DFT results

Crystal & Space group & Case & Theory & Remark & Result & observed \\
\hline
GaSbP6 (11-20) surface & R3m & slab thickness = 10.9 Å & r2SCAN & doubtful: it includes the strain energy of another functional's geometry & specific surface energy 0.35 J m⁻² & - \\
SnTiSSe3 & P3m1 & - & PBE0 & - & theoretical largest spacing between adjacent energy levels near the Fermi level 1.379 eV; theoretical energy gap between occupied and unoccupied states 1.379 eV & - \\
gray selenium (Se) & - & point defect F_i⁰, supercell of 27 atoms & PBE+D3(BJ) & - & theoretical largest spacing between adjacent energy levels near the Fermi level 0.373 eV; theoretical energy gap between occupied and unoccupied states 0.000 eV & undoped Se (hexagonal (grey, metallic), P3121): band gap 1.79 eV (300 K) \\
ordered Ta0.5Nb0.5As0.5P0.5 & Imm2 & point defect Hf_Nb, 1/9 substitution & PBEsol & - & length of lattice vector a 3.357 Å; b 3.401 Å; c-axis lattice parameter 11.48 Å; average distance from the dopant site to its 6 nearest neighbors 2.596 Å; change in cell volume per atom 0.640 % & - \\